Computed values

r2SCAN+rVV10 gives LaNiGe2Sn in #107 (in the LaPtGe2Sn lattice) a DOS near EF (about ±0.2 eV) of 0.276 states/eV per atom.

LDA (VWN) gives In2PSb in C2/m a DOS near EF (about ±0.2 eV) of 0.473 states/eV per atom and an average Fermi velocity of 8.125 10⁵ m/s.

LAK gives AgLaCuGa2 in #119 (in the MgLaCuGa2 lattice) a DOS near EF (about ±0.2 eV) of 0.664 states/eV per atom.

HSE06 gives CV2 in P-3m1 (+3% uniaxial strain along [0001]) a DOS near EF (about ±0.2 eV) of 0.262 states/eV per atom, an E_strain of 12.87 meV atom⁻¹ and an axial stress under uniaxial loading (tensile positive) of 12.18 GPa.

PBEsol predicts that VCuAl in #107 has a DOS near EF (about ±0.2 eV) of 0.541 states/eV per atom, an average Fermi velocity of 3.301 10⁵ m/s, a GH of 74.30 GPa, an E_Hill of 192.8 GPa, an elastic constant C11 of 259.5 GPa and an elastic constant C12 of 80.86 GPa.

mBEEF predicts that LiScCuAl in #216 has a DOS near EF (about ±0.2 eV) of 0.139 states/eV per atom.

LDA (VWN) gives C40 TaSi2 a DOS near EF (about ±0.2 eV) of 0.357 states/eV per atom.

PBEsol gives ScGeS in #129 a DOS near EF (about ±0.2 eV) of 0.317 states/eV per atom, an orientationally averaged unscreened plasma frequency of 5.656 eV, a free-carrier plasma energy in the ab plane of 6.823 eV, an ωp ∥ c of 1.693 eV, an orientation-averaged ρλ product of 14.47 10⁻¹⁶ Ω m² and a resistivity–mean free path product in the basal plane of 10.26 10⁻¹⁶ Ω m².

r2SCAN+rVV10 predicts that Cu2As in #129 has a DOS near EF (about ±0.2 eV) of 0.337 states/eV per atom.

r²SCAN predicts that CaGd2InS in #123 (remark: not the ground state) has a DOS near EF (about ±0.2 eV) of 0.386 states/eV per atom, a near-EF spin polarization of 31.82 % and a maximum local spin moment of 6.945 μ_B.

AM05 predicts that TaMoCo2 in #65 has a DOS near EF (about ±0.2 eV) of 0.970 states/eV per atom, an average Fermi velocity of 3.904 10⁵ m/s, an orientationally averaged unscreened plasma frequency of 6.224 eV and an orientation-averaged ρλ product of 6.141 10⁻¹⁶ Ω m².

LAK gives MnFe in #187 a DOS near EF (about ±0.2 eV) of 1.154 states/eV per atom and an average Fermi velocity of 3.377 10⁵ m/s.